First-principles data

α-cristobalite SiO2(101) with 4.9 single silanols per nm², band of the O-H stretch of hydrogen-bonded OH bonded to Mo (one mode per cell) at the reacting site after the step O-MoCl4* + H2O → O-MoCl3(OH)* + HCl (earlier: MoCl5 binds at O-H and loses Cl as HCl), 1.6 nm² cell by rev-vdW-DF2 (remark: the product may have lower forms) => ⟨d⟩ of the stretching bonds 1.013 Å
H-passivated Si(001)-2×1, band of the Ge-H stretch of GeH2 bonded to two Si (the higher in wavenumber of 2 such; one mode per cell) at the reacting site before the step H* + H* → H2(g) (with both atoms from the first of two neighbouring top atoms that aren't dimerised (SiH-H and GeH-H); each site atom also has an outer H), computational cell 2.4 nm² in area by DFT (PBEsol) => ⟨d⟩ of the stretching bonds 1.540 Å